DFT results

LAK with a full core hole on r2SCAN geometries run on amorphous InGaZnO4, O atom (neighbours Ga at 1.91 Å (which has 5 O), Zn at 2.01 Å (4 O), In at 2.17 Å (5 O), In at 2.21 Å (5 O); 2.6 Å from the defect) at an O vacancy (charge +2; the missing O was bonded to 2 In, 1 Ga and 1 Zn; nearest metals In at 2.3 Å, Zn at 2.4 Å, In at 2.5 Å, Ga at 2.8 Å and Zn at 3.3 Å), 1 eV broadening, energy scale calibrated to ZnO's measured peak (remark: such values missed their lab check; a learned potential made the glass) finished: rising-edge energy at 0.25 Mb in the O K-edge absorption spectrum = 532.30 eV, intensity-weighted mean energy of the O K-edge absorption (528–548 eV) = 538.39 eV, energy position of peak 1 of 2 in the O K-edge X-ray absorption near-edge structure = 535.3 eV, O K-edge XAS peak position (peak 2 of 2) = 539.0 eV
r2SCAN on r2SCAN+rVV10 geometries run on dried a-SiO2 with strained, exposed Si atoms and 1.4 free OH groups per nm², Br atom (in Br3Hf; bonded to Hf, and to Si of the surface) of reacted HfBr4 (split into Br3Hf (on O and Si) and Br (on Si)), areal coverage of 0.69 per square nanometer (remark: one small patch, and a learned potential made the glass; the surface is metastable, as it has a lower form; other products may be lower) finished: ground-state q_Bader(Br) = -0.67 e, Bader atomic charge q(Br) in the core-hole final state, hole charge counted = 0.06 e, Bader electrons gained by the adsorbate upon core-hole creation (overestimates the charge transfer) = 0.22
r2SCAN run on hexagonal close-packed ruthenium, vacancy-assisted diffusion of substitutional Mg on Ru sites, path: the lowest for long-range travel (remark: a rival form or path lies close; the same calculation in PBEsol missed its lab check) finished: volume of migration, defined as +∂E_m/∂p = 1.6 Å^3, strain derivative of the migration barrier for biaxial strain in the (001) plane (tensile positive) = -66 meV/%, smallest signed change in migration barrier per unit tensile strain over all orientations, uniaxial stress along [100] = -54 meV/%, max. dE_m/dε over orientations (uniaxial stress ∥ [100], tensile ε > 0) = 34 meV/%
HSE06 on r2SCAN geometries run on uncovered (-111) face of HfO2 in the monoclinic phase, recoil ejection of Hf from the surface, T = 0 K, cell area A = 1.31 nm², outward recoil ⊥ surface, Hf bound to 6 substrate O atoms, height −0.91 Å relative to the topmost atom (remark: not checked against measurements) finished: vertical dissociation energy for removing a neutral hafnium atom at fixed geometry = 24.69 eV